Simulation summary

## splitting of surface-bound HCOOH into surface-bound CHOH and O on the ruthenium (0001) surface already carrying 1.9 ethylcyclopentadienyl ligands per square nanometer, 1.59 nm² cell
rev-vdW-DF2 results
O-C distance in the transition state (breaking bond): 1.84 Å
magnitude of the transition state's imaginary frequency (rigid slab): 300 cm-1
net Bader charge on the adsorbate in the transition state: -0.77 e
zero-point correction to the forward barrier: -0.03 eV